Calculated properties

## PdZrAs2 (space group P4/nmm), (100) surface, 9.7 Å film
rVV10 results
remark: doubtful: it includes the strain energy of another functional's geometry
surface energy γ: 1.31 J/m2

## (010) WMoGe₂Si₂ surface (space group Amm2), thickness t = 6.9 Å
hybrid DFT (HSE06) results
E_vac − E_F: 4.38 eV

## Zr2Ta3C5 (space group I4/mmm), neutral Ta vacancy (site 2 of 2), 50-atom cell
DFT (PBEsol) results
DOS within ~0.4 eV of E_F: 0.251 states/eV per atom

## NaBa2O6At (space group Fm-3m)
DFT (PBEsol) results
bulk modulus K: 80 GPa

## Y₂Ir₃Ga (space group R3̄m), substitutional aluminum impurity at the gallium site (Al_Ga), 1-in-4 replacement
DFT (LDA) results
DOS within ~0.4 eV of E_F: 0.617 states/eV per atom

## MoVC₂, (101̄0)-oriented film, around 10 angstroms thick, outermost carbon swapped out for germanium
HISS results
DOS within ~0.2 eV of E_F: 0.488 states/eV per atom

## (100) In₅GaSb₆ surface (space group C2), thickness t = 13.7 Å
r²SCAN+D4 results
E_vac − E_VBM: 4.70 eV

## (110) lithium cadmium borate surface (space group P1̄), thickness t = 13.1 Å
HSEsol results
theoretical lowest direct band-gap energy E_dir: 3.910 eV

## Ir2CoAl (space group P3m1), (11-20) surface, 6.8 Å film
DFT (LDA) results
net spin moment: 0.32 μB/atom

## (110) MgZr₃Ti₂ surface (space group P4/mmm), thickness t = 6.4 Å
DFT (PBEsol) results
E_vac − E_F: 3.75 eV

## HfIrAl₂ (space group Cmcm), substitutional ruthenium impurity at the iridium site (Ru_Ir), 1-in-8 replacement
DFT (PBEsol) results
substitution energy E_sub: 1.12 eV

## (112̄0) ZrNiSi surface (space group P6₃mc), thickness t = 6.0 Å
DFT (LDA) results
remark: doubtful: the cells may differ in a second way, such as a distortion that only some of them made, so their differences needn't come from the stated change
E_vac − E_F: 4.54 eV

## Ce2GdMn6Si6 (space group Fmmm)
SevenNet-0 (machine-learned potential) results
bulk modulus K: 125 GPa

## Rb₂PdH₆ (space group Fm3̄m), neutral vacant hydrogen site (Va_H), 36 atoms per supercell, pure elements as reference
MACE-MPA-0+D3(BJ) (machine-learned potential) results
energy of formation: 0.64 eV

## lutetium orthovanadate (space group C2/c), substitutional palladium impurity at the lutetium site (Pd_Lu), 1-in-4 replacement
hybrid DFT (HSE06) results
substitution energy E_sub: 11.02 eV

## KNaPtTe₂ (space group Cmc2₁), substitutional bromine impurity at the tellurium site (Br_Te) (7-fold site), 1-in-12 replacement
r²SCAN+D3(BJ)-ATM results
net spin magnetisation per cell: 1 μ_B
maximum site-projected spin moment: 0.215 μ_B

## HfPtNi4 (space group F-43m), Mn substituting for Ni, 1 in 16
OFR2 results
DOS within ~0.4 eV of E_F: 0.993 states/eV per atom
spin polarisation in the vicinity of the Fermi level: 0.88 %
net spin magnetisation per cell: 3.619 μ_B
maximum site-projected spin moment: 3.054 μ_B

## Zr₄InSiC₂ (space group P6̄m2)
DFT (r2SCAN) results
cell length a: 3.347 angstrom
c-axis lattice parameter: 14.28 angstrom
volumetric mass density: 6.377 g/cm3
mean nearest-neighbour distance: 2.480 angstrom
minimum distance between any two atoms: 2.291 angstrom

## Ta6W5Ru (space group Immm)
r²SCAN+SOC results
DOS within ~0.4 eV of E_F: 0.527 states/eV per atom

## VWRh₆ (space group P6̄m2), substitutional niobium impurity at the vanadium site (Nb_V), 1-in-6 replacement
hybrid DFT (HSE06) results
DOS within ~0.4 eV of E_F: 0.515 states/eV per atom

## Hf2VSnS8 (space group P2/m), neutral Hf vacancy, 36-atom cell, from the pure elements
rVV10 results
energy of formation: 6.55 eV

## Hf₂WTiO₈ (space group Imm2)
hybrid DFT (HSE06) results
theoretical bandgap: 0.00 eV

## Nb6Mn5Ru (space group Immm)
DFT (PBEsol) results
elastic-constant Debye temperature T_D: 437.9 K

## Cd2Zn3S4Se (space group Imm2), (100) surface, 7.9 Å film
HISS results
theoretical bandgap: 3.32 eV

## Ca₂AuCuP₂ (space group P6̄m2), neutral gold-on-calcium antisite defect (Au_Ca), 24-site supercell
OFR2 results
remark: doubtful: the average over energy may be far from the value at the Fermi level itself, and can even change the other way
DOS within ~0.4 eV of E_F: 0.121 states/eV per atom

## Ru₄Ga (space group I4/m)
DFT (PBEsol) results
average volume per atom: 13.5 Å^3/atom

## Pt2NiCu5 (space group R3m)
DFT (r2SCAN) results
DOS within ~0.2 eV of E_F: 0.474 states/eV per atom
spin polarisation in the vicinity of the Fermi level: -30.03 %
maximum site-projected spin moment: 0.898 μ_B

## Pd₂CuSn (space group Pmmm), neutral hydrogen in an interstitial position (Hᵢ), 32-site supercell
DFT (r2SCAN) results
largest atomic shift in the host crystal: 0.026 angstrom

## Ti₆CuGa₂ (space group P6̄2m), substitutional hafnium impurity at the titanium site (Hf_Ti) (12-fold site), 1-in-18 replacement
hybrid DFT (HSE06) results
remark: doubtful: it includes the strain energy of another functional's geometry
substitution energy E_sub: 0.17 eV

## (100) dicobalt germanide surface (space group Pnma), thickness t = 4.9 Å
hybrid DFT (HSE06) results
remark: doubtful
E_vac − E_F: 4.30 eV

## L10 AuCu (space group P4/mmm)
optPBE-vdW results
DOS within ~0.4 eV of E_F: 0.272 states/eV per atom

## (110) CoPt₄Zn surface (space group P4/mmm), thickness t = 5.8 Å
PBEsol+SOC results
net spin moment: 0.46 μB/atom